Simulation summary

When S at the O position in rutile tin dioxide (neutral charge state, isotropic average) is calculated with r2SCAN + T-matrix and Boltzmann transport (remark: this method missed its lab check), the threshold defect concentration (lowering the lattice thermal conductivity at 300 K by 10%) is 3.1e+19 cm⁻³ and the threshold defect concentration (lowering the lattice thermal conductivity at 300 K by 50%) is 4.9e+20 cm⁻³.

When B on Si's site with added H near the interface of pseudomorphic Si0.75Ge0.25 on Si(001) (7.6 Å into the Si0.75Ge0.25 from interface 1) is calculated with HSE06 (remark: one site in one model; the passivant doesn't stay bonded at the defect; this method missed its lab check), the isotropic H-1 hyperfine coupling of the atom with the most spin (charge state -1) is 515.7 MHz.

When the Ir interstitial in wurtzite gallium nitride [#186] (charge 0, spin 1/2, about Cs symmetry, nucleus: Ir with 3 N at 1.99 to 2.44 Å and 5 Ga at 2.21 to 2.58 Å, part of the defect and with the most spin) is calculated with r2SCAN on HSE06 geometries (remark: transition-metal guests' couplings missed their lab check; the orbital term is left out, and may be large; the isotropic part lacks core polarization; in a test radical the isotropic part was over 25% off the all-electron value), the axial ¹⁹³Ir hyperfine coupling b (A∥ = a + 2b) is -14.8 MHz.

We ran r2SCAN+rVV10 on the Mo interstitial in 2H-tungsten diselenide (remark: the spin is unsure; a lower state may be missing) and found that its unpaired electrons (charge +3) is 3, its unpaired electrons (charge +2) is 4, its unpaired electrons (charge 0) is 4 and its unpaired electrons (charge -1) is 3.

When the substitutional-interstitial Al-O pair (Al on the W site) in cubic tungsten (W) [#229] (cell with 108 lattice sites, defect–defect distance 3.64 Å, 1 bridging host atom, O 4-fold coordinated to W) is calculated with r2SCAN (remark: not checked against measurements; the interaction reaches far, so further shells and periodic images may matter), the binding energy (positive if they attract) is 0.044 eV.

We ran r2SCAN on the Cl interstitial in hexagonal tantalum diboride (TaB₂) [#191] (1 bar Cl₂ atmosphere, in the absence of compound formation) (remark: not checked against measurements; the real crystal is probably full of vacancies, unlike this ideal one; the small cell strains the interstitial, raising its energy) and found that its log10 of the solubility in Cl atoms per host atom (100 °C) is -157.0, its log10 of the solubility in Cl atoms per host atom (400 °C) is -89.3 and its log10 of the solubility in Cl atoms per host atom (800 °C) is -57.9.

When Hg at the Ge position in tetragonal germanium dioxide (charge -1, spin 1/2, about D2h symmetry, nucleus: Ge with 6 O at 1.86 to 1.91 Å, 5.77 Å from the atom with the most spin, mean of 2 alike) is calculated with PBEsol on HSE06 geometries (remark: the sign means little, as η is near 1), the quadrupole coupling eQVzz/h of ⁷³Ge is -18.2 MHz.

When the substitutional-interstitial W-O pair (W on the Mo site) in cubic molybdenum (Mo) [#229] (periodic simulation cell of 108 sites) is calculated with RPBE on rescaled r2SCAN geometries (remark: not checked against measurements), the binding energy (of the most stable configuration found, positive if they attract) is 0.008 eV.

We ran PBEsol on Mn-alloyed Ta(110), with a top-layer Mn fraction of 0.25 (remark: the clean slab's structure differs between functionals; the added element's arrangement is assumed) and found that its work function is 4.61 eV.

We ran CCSD(T) with measured sublimation enthalpies and rev-vdW-DF2's formation energy of the solid on the reaction 3 RhCl(PF3)2(g) + 11/4 Si2H6(g) → Rh3Si4(s) + 6 PF3(g) + 3/2 SiCl2(g) + 33/4 H2(g) and found that its reaction enthalpy at 298 K is -7.41 eV.

We ran PBEsol on C diffusion along the Σ13 (320)[001] symmetric tilt grain boundary in fcc Cu (remark: the same calculation in r2SCAN missed its lab check) and found that its migration barrier of the interstitial C (along [001]) is 0.79 eV and its migration barrier of the interstitial C (along [2-30]) is 1.28 eV.

When C on N's site next to Y on Al's site in wurtzite AlN [P63mc] (charge 0, spin 1/2, about C3v symmetry) is calculated with DD-PBE0 on HSE06 geometries, the net spin on all the Al atoms is 0.04 electrons, the net spin on all the C atoms is 0.70 electrons, the net spin on all the N atoms is 0.16 electrons and the net spin on all the Y atoms is 0.10 electrons.

We ran LAK on r2SCAN geometries on an O atom (bonded to 1 In and 2 Ga; 2.79 Å from the defect) at interstitial H (charge -1; as a hydroxyl; nearest metals Ga at 2.4 Å, In at 2.6 Å, Ga at 2.6 Å, Ga at 2.9 Å and In at 3.2 Å) in In-Ga-O in the amorphous phase (In:Ga at. ratio 1:5) (remark: such values missed their lab check; a learned potential made the glass; metals trap two of the electrons, and in HSE06 such forms are almost never as stable as charge +1; includes a lasting rearrangement of the glass) and found that its quadrupole coupling C_Q of ¹⁷O is 4.93 MHz.

We ran r2SCAN on a Ga atom (bonded to 4 O; 3.05 Å from the defect) at interstitial H (charge -1; as H on metal; nearest metals Zn at 1.6 Å, Zn at 1.6 Å, Ga at 3.0 Å, Zn at 3.5 Å and Zn at 3.6 Å) in Ga-Zn-O in the amorphous phase (Ga:Zn at. ratio 1:2) (remark: not checked against measurements; a learned potential made the glass; usually not the lowest form at this charge; includes a lasting rearrangement of the glass; without the cell's charged background, about 0.2 eV higher per unit of positive charge; with the core hole its sign may differ) and found that its initial-state Ga 1s binding-energy shift (relative to its element's mean in the defect-free film) is -0.40 eV and its initial-state Ga 1s binding-energy shift (relative to the same atom without the defect) is 0.15 eV.

When Co at the In position in bixbyite indium oxide (charge -1, spin 3/2, on the In site with 6 O at a mean 2.19 Å, about C2 symmetry, nucleus: In with 6 O at 2.16 to 2.21 Å, 3.78 Å from the atom with the most spin, mean of 2 alike) is calculated with PBEsol on HSE06 geometries, the quadrupole coupling eQVzz/h of ¹¹⁵In is 149 MHz and the net spin on the atom (in its Voronoi cell) is 0.002 electrons.

We ran PBEsol on the Fe interstitial in 3C-silicon carbide [#216] (at the global minimum of its migration energy profile) (remark: not checked against measurements) and found that its isotropic principal value of the elastic dipole (positive if it expands the crystal) (charge +2, Fermi level at the valence band top) is 8.3 eV.